{"formula": "Ca3SiO", "sg": "Imma", "case": "O on Si's site", "xc": "r²SCAN with HSE06 band edges", "remark": "further charges may be stable", "unpaired electrons (charge +1)": 1, "unpaired electrons (charge 0)": 0.00}
{"formula": "AlTa2O6(100)", "sg": "No. 136", "case": "O-terminated, with 2 O beneath", "xc": "DFT (r2SCAN)", "surface energy [J/m2]": 1.23}
{"formula": "La3Ag2In4", "sg": "C2/m", "case": "(010) surface, ending in La3Ag2In4 over La3Ag2In4", "xc": "DFT (r2SCAN)", "work function [eV]": 3.66}
{"formula": "Cu2CdGeTeSe3", "sg": "No. 8", "case": "Ge vacancy", "xc": "r²SCAN+rVV10 with HSE06 band edges", "transition level above valence band (-1/-2) [eV]": 0.60, "transition level below conduction band (-1/-2) [eV]": 0.20}
{"formula": "Ca6GaN5(10-11)", "sg": "No. 193", "case": "CaN-terminated, with Ca beneath", "xc": "DFT (r2SCAN)", "filled surface states above valence top [eV]": 0.69, "empty surface states below conduction bottom [eV]": 0.29, "tensile surface stress averaged over directions [N/m]": -0.9}
{"formula": "CaMg3SiN4", "sg": "No. 88", "case": "Li incorporated on the Mg sublattice, site 16f at 0.02 0.09 0.06", "xc": "r²SCAN with HSE06 band edges", "remark": "further charges may be stable", "zero phonon line (electron capture at charge 0) [eV]": 2.88, "relaxation energy (electron capture at charge 0) [eV]": 0.60, "mean phonon energy (electron capture at charge 0) [meV]": 71, "lower bound on the Huang Rhys factor (electron capture at charge 0)": 8.4, "classical barrier to nonradiative capture (electron capture at charge 0) [eV]": 2.19, "emission peak if radiative (electron capture at charge 0) [eV]": 2.28}
{"formula": "In3(PO4)2", "sg": "No. 220", "case": "O vacancy, site 48e at 0.04 0.38 0.13, in the growth that favours it most", "xc": "r²SCAN with HSE06 band edges", "remark": "further charges may be stable; From another starting structure this defect rearranged the whole cell, so a lower form exists, its energies are upper limits, and its levels may be wrong", "formation energy with Fermi level at valence band top (charge 0) [eV]": 1.11}
{"formula": "Zr3WN6(110)", "sg": "No. 36", "case": "N-terminated, with ZrN beneath, from the bulk band edges", "xc": "DFT (r2SCAN)", "ionization potential [eV]": 5.50}
{"formula": "SrCaCoF7(100)", "sg": "No. 62", "case": "F-terminated, with CaF4 beneath", "xc": "r²SCAN+U", "surface energy [J/m2]": 0.57}
{"formula": "CaZnSi2O6 clinopyroxene", "case": "Zn vacancy, in the growth that favours it most", "xc": "r²SCAN with HSE06 band edges", "remark": "further charges may be stable", "formation energy with Fermi level at valence band top (charge +1) [eV]": 4.29, "formation energy with Fermi level at valence band top (charge 0) [eV]": 5.30, "formation energy with Fermi level at valence band top (charge -1) [eV]": 6.14, "formation energy with Fermi level at valence band top (charge -2) [eV]": 7.99}
{"formula": "BaIn2P2", "sg": "P63/mmc", "case": "(10-11) surface, ending in half a plane of BaIn2 over In, from the bulk band edges", "xc": "r²SCAN+rVV10", "ionization potential [eV]": 2.44}
{"formula": "chalcopyrite beryllium silicon nitride", "case": "C incorporated on the N sublattice", "xc": "r²SCAN with HSE06 band edges", "transition level above valence band (+3/+2) [eV]": 0.02, "transition level below conduction band (+3/+2) [eV]": 4.85, "transition level above valence band (+2/+1) [eV]": 0.41, "transition level below conduction band (+2/+1) [eV]": 4.46, "transition level above valence band (+1/0) [eV]": 0.98, "transition level below conduction band (+1/0) [eV]": 3.89}
{"formula": "La4N2Se3", "sg": "C2/c", "case": "interstitial H", "xc": "DD-RSH-CAM", "transition level above valence band (+1/-1) [eV]": 2.17, "transition level below conduction band (+1/-1) [eV]": 0.43}
{"formula": "delafossite AgScO2", "sg": "R-3m", "case": "interstitial Sc", "xc": "r²SCAN with HSE06 band edges", "transition level above valence band (+3/+2) [eV]": 2.15, "transition level below conduction band (+3/+2) [eV]": 1.37, "transition level above valence band (+2/+1) [eV]": 2.29, "transition level below conduction band (+2/+1) [eV]": 1.22, "transition level above valence band (+1/0) [eV]": 2.82, "transition level below conduction band (+1/0) [eV]": 0.69}
{"formula": "V3Sn(111)", "sg": "No. 223", "case": "terminated by a half layer of V, with Sn beneath", "xc": "DFT (r2SCAN)", "surface energy [J/m2]": 2.12}
{"formula": "tetragonal yttrium oxide fluoride(001)", "case": "terminated by a half layer of F, with Y beneath", "xc": "DFT (r2SCAN)", "surface energy [J/m2]": 1.02}